DFT results

Within r2SCAN, Hg_Al (8-fold site) in HfMnIr₂Co₂Al₂ (P-4m2) (1 in 8) is found to have an energy of substitution of 3.42 eV.

A neutral Hf-on-Nb antisite in TiHf2NbC4 (R3m) (32-atom cell) was studied in HSE06, where its D(E) averaged from about 0.4 eV below to about 0.4 eV above EF equals 0.152 states/eV per atom.

Within DD-PBE0, neutral Te_Zn in BeCdZnTe₃ (P3m1) (24-atom cell) (remark: doubtful: the step to a band edge, which was taken from another method's bands, may not hold here) is found to have a calculated maximum gap around the Fermi energy of 1.131 eV and a calculated E_LUMO − E_HOMO of 1.131 eV.

Mo_Hf in Hf₂Ni₉As (P4/mmm) (1 in 8) was studied in r2SCAN, where its a equals 3.652 Å, its unit-cell edge length c equals 10.85 Å, its mean distance between the dopant and its 12 nearest neighbours equals 2.534 Å and its relative change in volume per atom equals -0.573 %.

In_Zn in Zr₂CoZn (P4/mmm) (1 in 8) was studied in PBEsol, where its a equals 3.214 Å, its unit-cell edge length c equals 6.579 Å, its mean distance between the dopant and its 8 nearest neighbours equals 2.937 Å and its relative change in volume per atom equals 1.583 %.

Within HSE06, Ba₅Bi₃O (Fmmm) is found to have a calculated maximum gap around the Fermi energy of 0.383 eV and a calculated E_LUMO − E_HOMO of 0.383 eV.

A (001) film of germanium ditelluride (about 12 Å thick, with Se for the outermost Te) was studied in HSE06, where its calculated bandgap energy equals 0.80 eV.

Sc₂IrAl (P4/mmm) was studied in r2SCAN, where its E_form equals -0.83 eV per atom.